At the r2SCAN+rVV10 level, CoNi$_{2}$Zn [P4/mmm] (remark: doubtful: it relaxed to a cell whose proportions differ from the given one's by over 8%) shows a density of states within about 0.2 eV of the Fermi level of 0.749 states/eV per atom, a mean Fermi velocity of 2.874 10⁵ m/s, a spin polarisation near the Fermi level of -65.20 %, a shear modulus (Hill average) of 70.35 GPa, a Young's modulus (Hill average) of 187.9 GPa and an elastic constant C11 of 265.4 GPa.